{"formula": "Mg₂Zn₃Se₅", "sg": "Imm2, #44", "xc": "PBEsol", "volume per atom [A^3/atom]": 23.8}
{"formula": "Ca3TaO6", "sg": "C2/m", "case": "+1.5% biaxial strain in the (100) plane", "xc": "r2SCAN", "longest center-to-vertex distance in the Ca coordination polyhedron [angstrom]": 2.414, "relative change in the (100) interplanar spacing [%]": -1.542}